Calculated properties

* In2Ir2Sr3 in Pbcm: DFT (r2SCAN) electrons per atom (filled shells, Ir 5d) 8.5, band centre from the Fermi level (filled shells, Ir 5d) -1.78 eV, electrons per atom (filled shells, In 5s) 1.5, band centre from the Fermi level (filled shells, In 5s) -5.66 eV, electrons per atom (filled shells, In 5p) 2.5, band centre from the Fermi level (filled shells, In 5p) -2.06 eV
* Ir2NbTa in P4/mmm: DFT (r2SCAN) electrons per atom (filled shells, Ta 5d) 3.9, band centre from the Fermi level (filled shells, Ta 5d) -3.02 eV, electrons per atom (filled shells, Nb 4d) 4.2, band centre from the Fermi level (filled shells, Nb 4d) -2.68 eV, electrons per atom (filled shells, Ir 5d) 7.9, band centre from the Fermi level (filled shells, Ir 5d) -3.33 eV
* C12H17PS in P1: r2SCAN+rVV10 electrons per atom (filled shells, C 2p) 3.2, electrons per atom (filled shells, H 1s) 0.7, band centre from the valence band top (filled shells, H 1s) -5.24 eV, electrons per atom (filled shells, P 3p) 2.7, electrons per atom (filled shells, S 3p) 4.7, band centre from the valence band top (filled shells, S 3p) -0.93 eV
* C15H12ClNO2 in C2: r2SCAN+rVV10 electrons per atom (filled shells, N 2p) 3.8, band centre from the valence band top (filled shells, N 2p) -5.48 eV, electrons per atom (filled shells, Cl 3p) 5.1, band centre from the valence band top (filled shells, Cl 3p) -3.11 eV
* CuYC in C2/m: DFT (r2SCAN) electrons per atom (filled shells, Y 4d) 2.1, band centre from the Fermi level (filled shells, Y 4d) -3.00 eV, electrons per atom (filled shells, Cu 3d) 9.7, band centre from the Fermi level (filled shells, Cu 3d) -3.23 eV, electrons per atom (filled shells, C 2p) 3.2, band centre from the Fermi level (filled shells, C 2p) -4.83 eV
* K3Cu3Ta2S8 in C2/c: r2SCAN+rVV10 electrons per atom (filled shells, K 3p) 6.0, band centre from the valence band top (filled shells, K 3p) -13.58 eV, electrons per atom (filled shells, Cu 3d) 9.7, band centre from the valence band top (filled shells, Cu 3d) -1.94 eV, electrons per atom (filled shells, Ta 5d) 3.8, electrons per atom (filled shells, S 3p) 4.7
* GaZnPd2Sr2 in Ibam: DFT (r2SCAN) electrons per atom (filled shells, Ga 4p) 2.4, band centre from the Fermi level (filled shells, Ga 4p) -2.88 eV
* 1T-ZrTe2 in P-3m1: r2SCAN+rVV10 electrons per atom (filled shells, Zr 4d) 2.8, electrons per atom (filled shells, Te 5s) 1.8, band centre from the Fermi level (filled shells, Te 5s) -11.11 eV, electrons per atom (filled shells, Te 5p) 4.4, band centre from the Fermi level (filled shells, Te 5p) -2.70 eV
* Ga3RuHo in Pm-3m: DFT (r2SCAN) electrons per atom (filled shells, Ga 4p) 2.0, band centre from the Fermi level (filled shells, Ga 4p) -3.28 eV
* ZnNi9Nb2 in P4/mmm: DFT (r2SCAN) electrons per atom (filled shells, Nb 4d) 4.4, band centre from the Fermi level (filled shells, Nb 4d) -3.98 eV, electrons per atom (filled shells, Ni 3d) 8.8, band centre from the Fermi level (filled shells, Ni 3d) -2.55 eV, electrons per atom (filled shells, Zn 3d) 10, band centre from the Fermi level (filled shells, Zn 3d) -7.57 eV
* FeFr3Cl5 in I4/mcm: r2SCAN+U+rVV10 electrons per atom (filled shells, Fe 3d) 6.2, band centre from the valence band top (filled shells, Fe 3d) -3.63 eV, electrons per atom (filled shells, Cl 3p) 5.7, band centre from the valence band top (filled shells, Cl 3p) -2.24 eV
* InCuRh2 in Fm-3m: DFT (r2SCAN) electrons per atom (filled shells, Rh 4d) 8.5, band centre from the Fermi level (filled shells, Rh 4d) -1.94 eV, electrons per atom (filled shells, Cu 3d) 9.7, band centre from the Fermi level (filled shells, Cu 3d) -2.17 eV, electrons per atom (filled shells, In 5s) 1.1, band centre from the Fermi level (filled shells, In 5s) -6.17 eV
* C14H15NO6 in P-1: r2SCAN+rVV10 electrons per atom (filled shells, N 2p) 1.9, band centre from the valence band top (filled shells, N 2p) -7.65 eV
* InPt3Pd in Pnma: DFT (r2SCAN) electrons per atom (filled shells, Pd 4d) 9.3, band centre from the Fermi level (filled shells, Pd 4d) -2.67 eV, electrons per atom (filled shells, Pt 5d) 9.0, band centre from the Fermi level (filled shells, Pt 5d) -3.08 eV, electrons per atom (filled shells, In 5s) 1.1, band centre from the Fermi level (filled shells, In 5s) -6.79 eV
* BiYSr2O6 in Pn-3: DFT (r2SCAN) electrons per atom (filled shells, O 2p) 5.1, band centre from the valence band top (filled shells, O 2p) -1.35 eV
* Cu2CdSnTe3S in Cm: r2SCAN+rVV10 electrons per atom (filled shells, Cu 3d) 9.8, band centre from the valence band top (filled shells, Cu 3d) -2.25 eV, electrons per atom (filled shells, Cd 4d) 10, band centre from the valence band top (filled shells, Cd 4d) -9.10 eV, electrons per atom (filled shells, Sn 5s) 1.4, band centre from the valence band top (filled shells, Sn 5s) -8.42 eV
* PrP3O9·3H2O in P-6: DFT (r2SCAN) electrons per atom (filled shells, Pr 5d) 1.1, band centre from the valence band top (filled shells, Pr 5d) -3.55 eV, electrons per atom (filled shells, H 1s) 0.3, band centre from the valence band top (filled shells, H 1s) -6.17 eV, electrons per atom (filled shells, P 3p) 1.1, band centre from the valence band top (filled shells, P 3p) -5.63 eV
* Mg2TeI2 in R-3m: r2SCAN+rVV10 electrons per atom (filled shells, Te 5s) 1.9, band centre from the valence band top (filled shells, Te 5s) -10.40 eV, electrons per atom (filled shells, Te 5p) 5.4, band centre from the valence band top (filled shells, Te 5p) -1.92 eV, electrons per atom (filled shells, I 5p) 5.6, band centre from the valence band top (filled shells, I 5p) -2.42 eV
* CH3NH3InI3 in Pm: r2SCAN+rVV10 electrons per atom (filled shells, In 5p) 1.1, band centre from the Fermi level (filled shells, In 5p) -3.66 eV, electrons per atom (filled shells, C 2p) 3.1, band centre from the Fermi level (filled shells, C 2p) -6.93 eV, electrons per atom (filled shells, I 5p) 5.3, band centre from the Fermi level (filled shells, I 5p) -2.67 eV
* MoV3Ta2 in R-3m: DFT (r2SCAN) electrons per atom (filled shells, Ta 5d) 3.9, band centre from the Fermi level (filled shells, Ta 5d) -1.64 eV, electrons per atom (filled shells, V 3d) 3.9, band centre from the Fermi level (filled shells, V 3d) -1.43 eV, electrons per atom (filled shells, Mo 4d) 5.4, band centre from the Fermi level (filled shells, Mo 4d) -2.25 eV
* In3PtK3O8 in R-3m: DFT (r2SCAN) electrons per atom (filled shells, In 5p) 0.7, band centre from the valence band top (filled shells, In 5p) -3.27 eV, electrons per atom (filled shells, O 2p) 5.0, band centre from the valence band top (filled shells, O 2p) -2.49 eV
* CdBi2O2Se2 in P42/nmc: DFT (r2SCAN) electrons per atom (filled shells, Bi 6s) 1.8, band centre from the valence band top (filled shells, Bi 6s) -9.51 eV, electrons per atom (filled shells, Bi 6p) 1.5, band centre from the valence band top (filled shells, Bi 6p) -4.18 eV, electrons per atom (filled shells, Cd 4d) 10, band centre from the valence band top (filled shells, Cd 4d) -8.02 eV
* ZnRb2O2 in P21/c: DFT (r2SCAN) electrons per atom (filled shells, Rb 4p) 6.0, band centre from the valence band top (filled shells, Rb 4p) -10.66 eV, electrons per atom (filled shells, Zn 3d) 9.9, band centre from the valence band top (filled shells, Zn 3d) -4.95 eV, electrons per atom (filled shells, O 2p) 5.4, band centre from the valence band top (filled shells, O 2p) -1.42 eV
* Y2La4Ca in R-3m: DFT (r2SCAN) electrons per atom (filled shells, La 5d) 2.4, band centre from the Fermi level (filled shells, La 5d) -0.94 eV, electrons per atom (filled shells, La 4f) 0.1, band centre from the Fermi level (filled shells, La 4f) -0.64 eV, electrons per atom (filled shells, Y 4d) 1.9, band centre from the Fermi level (filled shells, Y 4d) -0.86 eV